Computed values

HSE06 hybrid DFT gives orthorhombic B<sub>2</sub>NP (space group Pmn2<sub>1</sub>, orthorhombic) a calculated band gap E<sub>g</sub> of 1.3 eV.